DFT results

## lithium niobate-structured LiTaO3(10−10) with a W(110) overlayer
r2SCAN+rVV10 results
spacing: 1.27 Å

## fluorite-structured ThO2(111) with a TiAl(101) overlayer
r2SCAN+rVV10 results
spacing: 1.41 Å

## Sn-terminated orthorhombic perovskite-structured SrSnO3(010) with an Ag(111) overlayer
r2SCAN+rVV10 results
spacing: 2.20 Å

## rhombohedral oxyfluoride-structured YOF(0001) with a Mo(110) overlayer
r2SCAN+rVV10 results
spacing: 2.37 Å

## orthorhombic perovskite-structured NaTaO3(001) with a Pt(111) overlayer
r2SCAN+rVV10 results
spacing: 2.01 Å

## rhombohedral perovskite-structured LaAlO3(10−14) with a Re(0001) overlayer
r2SCAN+rVV10 results
spacing: 1.78 Å

## Ga2O3(010) (β-gallia type) with an In(101) overlayer
r2SCAN+rVV10 results
spacing: 2.13 Å

## In2O3(110) (bixbyite type) with a W(110) overlayer
r2SCAN+rVV10 results
spacing: 1.31 Å